Compound, Symmetry, Method, Remark, Result
CaHf/a-ZrO₂, -, r2SCAN, a learned potential made the glass; this method failed a lab check: effective work function on HfO₂, "Φ_m,eff 3.53 eV"
"cubic barium stannate (110) with a hexagonal boron nitride (0001) overlayer, fit 2", -, r2SCAN+rVV10 with HSE06 band edges, -, E_v(film) - E_v(substrate) 1.98 eV; E_c(film) - E_c(substrate) 4.91 eV
lutetium/a-ZrO₂, -, r2SCAN, a learned potential made the glass; this method failed a lab check: effective work function on HfO₂, "Φ_m,eff 3.63 eV"
AuZnAl, F-43m, r2SCAN, -, ΔH_f -0.31 eV per atom
trigonal MgO₂H₂(0001) with a cubic silicon(100) overlayer, -, r2SCAN+rVV10 with HSE06 band edges, -, E_v(film) - E_v(substrate) 0.878 eV; E_c(film) - E_c(substrate) -4.55 eV
hexagonal Zr₅Si₃(0001) with a hexagonal tantalum diboride (0001) overlayer, -, r2SCAN+rVV10, -, work of separation 4.56 J/m^2; smallest cross-interface atomic separation 2.65 Å; ΔΦ (film relative to the substrate) 0.885 eV
pyrochlore lanthanum zirconate (110) with a perovskite potassium magnesium hydride (110) overlayer, -, r2SCAN+rVV10 with HSE06 band edges, -, E_v(film) - E_v(substrate) 1.52 eV; E_c(film) - E_c(substrate) -0.409 eV
orthorhombic magnesium orthosilicate (100) with a hexagonal Ba₄Ta₂O₉(101̄2) overlayer, -, r2SCAN+rVV10 with HSE06 band edges, -, E_v(film) - E_v(substrate) 0.671 eV; E_c(film) - E_c(substrate) -0.510 eV
tetragonal Mo₃B₂(100)/cubic silicon(100) contact, -, r2SCAN+rVV10 with HSE06 band edges, this method failed a lab check: a barrier's change between two metals on one substrate, barrier height Φ_Bn 0.609 eV; barrier height Φ_Bp 0.506 eV
(101̄1)-oriented ZnSc₃N₂ surface, "P6₃/mmc, hexagonal", r2SCAN, -, surface energy per unit area 1.39 J/m^2
monoclinic arsenic telluride (100) with a cubic germanium(100) overlayer, -, r2SCAN+rVV10, -, work of separation 0.778 J/m^2; smallest cross-interface atomic separation 2.34 Å; interfacial dipole shift 0.263 eV
monoclinic yttrium orthosilicate (201̄) with a bcc potassium(110) overlayer, -, r2SCAN+rVV10, -, smallest cross-interface atomic separation 2.62 Å; interfacial dipole shift -0.0368 eV
P-3m1 BaMg2As2(0001) on I4/mmm Nd2O2Te(103), -, r2SCAN+rVV10 with HSE06 band edges, 4f levels left out, E_v(film) - E_v(substrate) 0.318 eV; E_c(film) - E_c(substrate) -0.281 eV
fcc platinum(111) with a cubic lanthanum monotelluride (100) overlayer, -, r2SCAN+rVV10, -, work of separation 2.98 J/m^2; smallest cross-interface atomic separation 2.65 Å; ΔΦ (film relative to the substrate) -2.91 eV
orthorhombic thallium fluoroberyllate (001) with a cubic titanium nitride (100) overlayer, -, r2SCAN+rVV10, -, smallest cross-interface atomic separation 2.14 Å; interfacial dipole shift 0.147 eV
thallium(0001)/ML molybdenum disulfide contact, -, r2SCAN+rVV10 with HSE06 band edges, "this method failed a lab check: a barrier's change between two contacts, against spectra", barrier height Φ_Bn 0.219 eV; barrier height Φ_Bp 1.86 eV
Fm-3m TaC(100) on Imm2 SrSi6N8(100), -, r2SCAN+rVV10, -, smallest cross-interface atomic separation 1.85 Å; interfacial dipole shift -1.27 eV
P63/mmc MoTe2(0001) on P63mc GaN(10-10), -, r2SCAN+rVV10 with HSE06 band edges, -, E_v(film) - E_v(substrate) 1.08 eV; E_c(film) - E_c(substrate) -0.912 eV
"cubic lithium chloride (100) with a cubic praseodymium nitride (100) overlayer, fit 2", -, r2SCAN+rVV10 with HSE06 band edges, 4f levels left out, E_v(film) - E_v(substrate) 4.44 eV; E_c(film) - E_c(substrate) -3.04 eV
cubic calcium telluride (100) with an orthorhombic phosphorus(010) overlayer, -, r2SCAN+rVV10 with HSE06 band edges, -, E_v(film) - E_v(substrate) 0.221 eV; E_c(film) - E_c(substrate) -1.41 eV
orthorhombic barium chloride (001) with a hexagonal CaAgP(101̄0) overlayer, -, r2SCAN+rVV10 with HSE06 band edges, -, E_v(film) - E_v(substrate) 5.26 eV; E_c(film) - E_c(substrate) -0.846 eV
cubic scandium monosulfide (100)/cubic zinc selenide (100) contact, -, r2SCAN+rVV10 with HSE06 band edges, this method failed a lab check: a barrier's change between two metals on one substrate, barrier height Φ_Bn 0.216 eV; barrier height Φ_Bp 2.13 eV
Ga₂AsSb(001) with a tantalum nitride overlayer, -, r2SCAN with HSE06 band edges, this method failed a lab check: a barrier's change between two contacts on one III–V crystal; this method failed a lab check: a barrier's change between two nitrides or other such compounds on Si or Ge, barrier height Φ_Bn 0.394 eV; barrier height Φ_Bp 0.0173 eV
germanium(110) with a pentatitanium trisilicide overlayer, -, r2SCAN, -, interface energy 1.14 J/m^2